{"compound": "C2CuNi2", "space_group": "R-3m, #166", "method": "r2SCAN+rVV10", "density [g/cc]": 7.26, "formation energy ΔEcp relative to the most competing phases [meV per atom]": 138, "atomization energy per atom [eV per atom]": 5.74, "density of states at the Fermi energy [per eV per atom]": 0.57}
{"compound": "AlFeO6Sc2", "space_group": "P31m, #157", "method": "r2SCAN+U, by a search for non-collinear orders", "M_tot (noncollinear) [μB per formula unit]": 0.00}
{"compound": "Co3Ta", "space_group": "I4/mmm, #139", "method": "DFT-r2SCAN", "magnetic moment per atom [Bohr magnetons per atom]": 0.7}
{"compound": "As2BeMn6Nb6Si3", "space_group": "P21/m, #11", "method": "DFT-r2SCAN", "remark": "the magnetic order is undecided", "largest atomic magnetic moment [μB]": 2.63, "magnetization [T]": 0.59, "magnitude of the spin polarization at the Fermi level [%]": 13, "energy change from FM to the most stable non-FM ordering [meV per magnetic atom]": 1}
{"compound": "PdSe4V", "space_group": "P63/mmc, #194", "method": "DFT-r2SCAN", "volume [Å³ per atom]": 21}
{"compound": "Bi5CsFe6O17", "space_group": "C2, #5", "method": "r2SCAN+rVV10", "magnetic moment per atom [Bohr magnetons per atom]": 0.0}
{"compound": "BaCo3N2", "space_group": "P-3m1, #164", "method": "DFT-PBEsol", "shear modulus [GPa]": 35, "Young modulus [GPa]": 89}
{"compound": "Li2IrTeSe5", "space_group": "Cmmm", "method": "DFT-r2SCAN", "formation enthalpy [eV per atom]": -0.4}
{"compound": "MgSn2Y3", "space_group": "P42/mmc, #131", "method": "DFT-r2SCAN", "remark": "the magnetic order is undecided", "largest atomic magnetic moment [μB]": 0.06, "magnetization [T]": 0.02, "magnitude of the spin polarization at the Fermi level [%]": 34, "energy change from FM to the most stable non-FM ordering [meV per magnetic atom]": 0.0}
{"compound": "C7HN", "space_group": "Pnma", "method": "DFT-HSE06", "calculated bandgap [eV]": 0.4}
{"compound": "Cu5NbO4", "space_group": "P-1, #2", "method": "DFT-r2SCAN", "magnetic moment per atom [Bohr magnetons per atom]": 0.0}
{"compound": "AuCaFS", "space_group": "Cmme, #67", "method": "DFT-HSE06", "calculated smallest direct gap [eV]": 1.49}
{"compound": "Gd2SnO4", "space_group": "Immm", "method": "r2SCAN+rVV10", "volume [Å³ per atom]": 14}
{"compound": "Co2Si2Th", "space_group": "I4/mmm, #139", "system": "no spin", "method": "DFT-r2SCAN", "volume [Å³ per atom]": 15}
{"compound": "YSc2Ge", "space_group": "I4/mcm", "method": "DFT-r2SCAN", "magnetic moment per atom [Bohr magnetons per atom]": 0.7}
{"compound": "AsGe2In", "space_group": "I-42d, #122", "system": "(114) slab", "method": "r2SCAN+rVV10", "specific surface energy [J/m^2]": 0.8}